We ran DFT-PBEsol on indium mononitride (-2.25% isotropic strain within the (0001) plane) and found that its strain energy per atom is 13.29 meV per atom and its mean in-plane stress σ$_{∥}$ (positive = tensile) is -6.033 GPa.
We ran MACE-MPA-0 (machine-learned potential) on TaGaP (space group No. 189) (uniaxial strain ∥ [0001]: +1.5%, transverse dimensions constant) and found that its strain energy per atom is 2.526 meV per atom and its uniaxial tensile stress (negative in compression) is 3.356 GPa.
We ran MACE-MPA-0 (machine-learned potential) on GaAl2Sb3 (space group Imm2) (+1% uniaxial strain along [010]) and found that its strain energy per atom is 0.633 meV per atom and its uniaxial tensile stress (negative in compression) is 0.678 GPa.
When strontium zirconium trioxide (space group No. 74) (-1.6% isotropic strain within the (001) plane) is calculated with rigid-ion Morse (force field), the strain energy per atom is 6.804 meV per atom and the mean in-plane stress σ$_{∥}$ (positive = tensile) is -4.939 GPa.
We ran PET-OMAD-S (machine-learned potential) on WSn3O8 (space group Pmmm) (+1% biaxial strain in the (100) plane, other dimensions held) and found that its strain energy per atom is 2.652 meV per atom and its mean in-plane stress σ$_{∥}$ (positive = tensile) is 3.421 GPa.
When CdSnP2 (space group R3m) (-1.6% uniaxial strain along [1-100]) is calculated with PET-MAD-S 1.6 (machine-learned potential), the strain energy per atom is 1.263 meV per atom and the uniaxial tensile stress (negative in compression) is -0.965 GPa.
When zinc metasilicate (space group No. 12) (uniaxial strain ∥ [010]: +3%) is calculated with rigid-ion Morse (force field) (remark: doubtful: it relaxed to a cell whose proportions differ from the given one's by over 8%), the strain energy per atom is 5.400 meV per atom and the uniaxial tensile stress (negative in compression) is 5.174 GPa.
When a 2D slab of Al$_{2}$BN$_{3}$ (biaxial in-plane strain ε = -2%) is calculated with PBE+D3, the strain energy per atom is 23.45 meV per atom and the mean in-plane 2D stress (positive = tensile) is -5.360 N/m.